DFT results

Q: What does PBE give for the (100) surface of Ni2Si (Pnma) (10.0 Å film)?
A: The vacuum work function is 4.66 eV.
In experiments on Ni2Si (Pnma), the work function is 4.94 eV.

Q: What does SevenNet-0 (machine-learned potential) give for hexagonal Ta$_2$VN$_3$ (P-62m)?
A: The lowest Γ-point phonon frequency excluding acoustic modes (imaginary reported as negative) is 59.69 cm^-1.

Task: estimate the PBE+D3(BJ) result for ZrSnSe4 (C2/m).
Answer: lowest Γ-point phonon frequency excluding acoustic modes (imaginary reported as negative) 30.68 cm^-1

Task: estimate the PBE result for nitrogen-site oxygen (site 2 of 2) in delta-molybdenum mononitride (P6$_3$mc) (substitution level 1/16).
Answer: density of states within about 0.4 eV of the Fermi energy 0.379 states/eV per atom

Q: What does SevenNet-0 (machine-learned potential) give for orthorhombic TaNbN$_2$ (Amm2)?
A: The ΔH$_f$ is -1.02 eV/atom.

Q: What does SCAN give for trigonal NbW$_3$S$_4$Se$_4$ (P3m1) (remark: doubtful: it includes the strain energy of another functional's geometry)?
A: The ΔH$_f$ is -0.74 eV/atom.

Task: estimate the PBEsol result for the (001) facet of rock-salt sodium bromide (Fm-3m) (11.9 Å slab).
Answer: E$_{vac}$ − E$_{VBM}$ 6.39 eV

Q: What does PBE give for the (110) facet of tetragonal Pb$_2$SnSe$_2$Te (I4/mmm) (9.2 Å slab)?
A: The E$_{vac}$ − E$_{VBM}$ is 3.93 eV.